Computed values

- W2InCuO8 (#3): PBEsol (remark: doubtful) electron effective mass m* 2.06 mₑ
- ordered Sn0.25Ge0.75Se0.75Te0.25 (#6), uniaxially strained by +1.5% along [010], zero transverse strain: LDA (remark: doubtful) electron effective mass m* 0.23 mₑ
- zinc indium selenide (ZnIn2Se4) (#39), -1.2% (001) biaxial strain: PBEsol electron effective mass m* 0.09 mₑ
- Sc2InGaO6 (R3), +4.5% shear strain between [0001] and [11-20]: LDA electron effective mass m* 0.48 mₑ